Task: estimate the HSE06 hybrid DFT result for a dangling bond of Ge3≡Ge• type near the Ge(001)/GeO2 interface (1.5 Å into the Ge from interface 2, total charge 0, reaction: Ge-H + HF → Ge-F + H2) (remark: one path at one site in one model; the reactants have a lower arrangement; not checked against measurements).
Answer: ΔEIS relative to a lone neutral passivated DB and HF gas 0.10 eV